Simulation summary

Within rev-vdW-DF2, Ge8SSe3Te4 [R-3m] is found to have a formation energy per atom of -0.21 eV per atom. Within HSE06, CoLa2NiSe6 [R-3] is found to have a formation energy per atom of -1.14 eV per atom. Within HSE06, V2NiSi [P4/mmm] is found to have a formation energy per atom of -0.49 eV per atom. Pt3Sc2Zn [P-3m1] was studied in PET-OMat-S (machine-learned potential), where its formation energy per atom equals -1.01 eV per atom. Br4Cl3IPb4 [Cm] was studied in rVV10, where its formation energy per atom equals -1.21 eV per atom. Within PET-OMAD-S+D3(BJ) (machine-learned potential), AlGaPSb [Cc] is found to have a formation energy per atom of -0.22 eV per atom. Within optB88-vdW, AuCoO2 [R-3m] is found to have a formation energy per atom of -0.95 eV per atom. Within PET-MAD-S 1.6 (machine-learned potential), C4Ti3W [I4/mmm] is found to have a formation energy per atom of -0.84 eV per atom. Within r2SCAN, AgPt3 [Pmmm] is found to have a formation energy per atom of 0.02 eV per atom. Sn2TaS3Te3 [P3m1] was studied in optB88-vdW, where its formation energy per atom equals -0.36 eV per atom. HgMg5O6 [C2/m] was studied in HSE06, where its formation energy per atom equals -2.26 eV per atom. Within RPA@r2SCAN, CaO2Sr [R-3m] is found to have a formation energy per atom of -3.11 eV per atom.